Calculated properties

We ran HSE06-D3(BJ)//r2SCAN+rVV10 on the reaction PH3(g) → PH2* + H* (dissociative adsorption) at neighbouring atoms of two dimers in one row (bare Si and bare Si) on 2×1-reconstructed clean Si(001) (in-plane supercell area 2.36 nm²) (remark: r2SCAN+rVV10 missed its lab check on barriers; the path was followed in a higher electronic state) and found that its activation energy from the adsorbed state is 0.53 eV, its E_TS − E(separated reactants) is -0.90 eV and its reverse reaction barrier is 1.35 eV.
When the reaction O-H* + AlMe2Cl → O-AlMeCl* + CH4 (first ligand exchange) on OH-terminated α-cristobalite SiO₂(101), 4.9 single SiOH/nm² (in-plane supercell area 1.63 nm²) is calculated with ωB97M-V//r2SCAN+rVV10 with a CCSD(T) cluster correction (remark: r2SCAN+rVV10 missed its lab check on barriers), the activation energy from the adsorbed state is 0.85 eV, the E_TS − E(separated reactants) is -0.57 eV and the reverse activation energy from the adsorbed products is 2.45 eV.